missing oxygen atom near the interface of o-Hf0.5Zr0.5O2(100) on a-Al2O3, depth 3.3 Å into o-Hf0.5Zr0.5O2 measured from interface 1, 1 Hf + 2 Zr coordination
functional: hybrid DFT (HSE06)
remark: one site in one model
spin-only total magnetic moment of the supercell, charge state -2: 0.00 Bohr magnetons
minimum Zr-Hf distance across the vacancy (q = -2): 2.98 angstrom

MoP (P-6m2), free-standing 3.02 nm thick (0001) film, 19-atomic-layer slab, Mo termination on both surfaces, ordered O overlayer adsorbed on the upper one at a coverage of 5.5 atoms/nm², 300 K, current ∥ [11-20]
functional: DFT (r2SCAN)
remark: not checked against measurements
ballistic conductance per unit width for a Fermi level shift of -0.2 eV: 19.6 G₀/nm
ballistic conductance per unit width for a Fermi level shift of -0.1 eV: 21.2 G₀/nm
ballistic conductance per unit width for a Fermi level shift of +0.1 eV: 19.8 G₀/nm
ballistic conductance per unit width for a Fermi level shift of +0.2 eV: 19.3 G₀/nm

AlN, W_Al, charge +1, spin 1, about C3v symmetry, nucleus: W with 5 N at 1.97 to 2.72 Å, part of the defect and with the most spin
functional: hybrid DFT (HSE06)
net spin within the atom's Voronoi cell: 1.452 electrons
s-projected spin magnetization within the atom's PAW sphere: 0.091 electrons
p contribution to the site's PAW-sphere spin magnetisation: 0.001 electrons
d-projected spin magnetization within the atom's PAW sphere: 1.342 electrons

rearranged form of amorphous Al2O3 with OH, then modified (added HCl: 7.2 per nm²), recoil ejection of HCl from the surface, kick along the outward normal to the group HCl as a whole, which has no covalent bonds to the surface and whose Cl is outermost, 1.11 nm² cell at 0 K, one trajectory after a recoil of 0.3336 eV
functional: r2SCAN molecular dynamics
remark: may be off, as the trajectory didn't conserve energy well; a learned potential made the glass
rise in potential energy 40.3 fs into the simulation: 0.05 eV
rise in potential energy 83.8 fs into the simulation: 0.12 eV
rise in potential energy 134.8 fs into the simulation: 0.13 eV
rise in potential energy 191.8 fs into the simulation: 0.17 eV
rise in potential energy 254.8 fs into the simulation: 0.18 eV

GaN, Li_Ga–S_N complex, spin magnetic moments of 1 and 0 μB in charge states 0 and -1, respectively
functional: hybrid DFT (HSE06)
remark: from an extrapolated curve; such barriers missed their lab check, and real ones can be far lower
electron capture barrier from Marcus theory (initial charge state 0): 1.19 eV
classical hole-capture energy barrier from the crossing of the configuration-coordinate curves, initial charge -1: 0.02 eV
Marcus-theory energy barrier to hole capture, initial charge -1: 0.01 eV

cyclo[CCHCHCHCH] adsorbed on Al/Ir-terminated IrAl(110) precovered with 4.9 AlCl per nm², A = 1.02 nm²
functional: optB88-vdW//rev-vdW-DF2
remark: the same calculation in rev-vdW-DF2 missed its lab check on clean surfaces; the layer rearranges into a higher form than its reference, and a lower one may exist
formation energy relative to CH4(g) and H2(g): 6.24 eV
change in adsorbate binding energy from the clean surface (positive = weakened, negative = strengthened): 0.47 eV

MgO, Os_Mg, spin magnetic moments of 3 and 2 μB in charge states +3 and +2, respectively
functional: HISS
total mass-weighted distortion ΔQ (+3/+2): 1.05 amu^½ Å
ΔR_max between charge states +3 and +2: 0.09 angstrom

bare Si0.5Ge0.5(100) slab with surface dimers buckled in a p(2 × 2) pattern, C atom (in CH3In; bonded to 3 H and In) of reacted InMe3 (split into CH3In (on Ge and Si), CH3 (on Ge) and CH3 (on Si)), adsorption density 0.82 nm⁻²
functional: PBEsol ΔSCF on r2SCAN+rVV10 geometries
remark: not checked against measurements; one random arrangement of the alloy; other products may be lower
E_B(C 1s) − E_B(C 1s, C bonded to 3 H and In in gas-phase InMe3): -0.97 eV

rhombohedral perovskite LaAlO3, Hf_Al–H_i complex, ground-state configuration in each charge state
functional: hybrid DFT (HSE06)
remark: rough, as the host's stress is far from linear; not checked against measurements
lowest eigenvalue of the elastic dipole tensor in charge state 0 (positive for lattice expansion): 13.2 eV
middle principal value of the elastic dipole tensor P_ij at q = 0 (positive = expands the crystal): 25.5 eV
P_1 in the 0 charge state (elastic dipole principal values ordered P_1 ≥ P_2 ≥ P_3, positive for dilatation of the crystal): 37.6 eV

antipolar orthorhombic (Pbca) HfO2 with La on 12.5% of the cation sites and compensating vacancies on 3.12% of the O sites, clamped to the polar phase's (111) plane at -2% biaxial strain, in its own lowest orientation, one quasi-random Hf28La4O62 cell
functional: r2SCAN+rVV10
volume per cation site: 33.67 Å³
average biaxial film stress σ_f (compressive negative): -6.4 GPa

MgZnSe2 (P-4m2), Pd_Zn, atomically ordered alloy
functional: DD-RSH-CAM
remark: less sure for a partly filled d or f shell; a charge may not be stable
charge-state transition level (1-/2-) referenced to the VBM: 3.65 eV
charge-state transition level (1-/2-) under the CBM: 0.10 eV

interstitial La in amorphous La2Si2O7, midgap Fermi level
functional: HSE06 on r2SCAN geometries
remark: not checked against measurements; a learned potential made the glass
energetically favored charge state: 3 e